Compound; System; Functional; Remark; O K-edge absorption onset shift relative to the same atom without the defect [eV]; O K-edge XAS centroid shift vs. the same atom in the defect-free structure [eV]
amorphous Ga-Zn oxide (Ga:Zn = 5:1); "O atom (of a hydroxyl; neighbours Ga at 1.90 Å (which has 4 O), Ga at 2.04 Å (5 O); H at 0.982 Å; 0.98 Å from the defect) at interstitial H (charge +1; as a hydroxyl; nearest metals Ga at 2.3 Å, Ga at 2.4 Å, Ga at 2.6 Å, Zn at 2.6 Å and Ga at 3.1 Å)"; r2SCAN with half a core hole; "such values missed their lab check; a learned potential made the glass"; 1.60; 1.17